Computed values

- amorphous InGaZnO4 quenched at 270 K/ps, O atom (bonded to 1 In and 2 Zn; 2.09 Å from the defect) at an O vacancy holding two H (charge 0; as two H on metals; the missing O was bonded to 1 In, 1 Ga and 2 Zn; nearest metals Ga at 1.9 Å, Zn at 2.1 Å, Zn at 3.1 Å, In at 3.3 Å and In at 3.4 Å): HSE06 on r²SCAN geometries (remark: such values missed their lab check; a learned potential made the glass; includes a lasting rearrangement of the glass) electric quadrupole coupling constant C_Q of the O-17 nucleus -4.93 MHz